Simulation summary

crystal & space group & case & functional & remark & total energy with respect to the face-centered cubic phase [meV/atom] \\
\hline
hcp Ag & No. 194 & - & AM05 & doubtful: it includes the strain energy of another functional's geometry & 4.38 \\
hcp Al & No. 194 & hexagonal close-packed starting structure & DFT (LDA) & doubtful: it includes the strain energy of another functional's geometry & 37.05 \\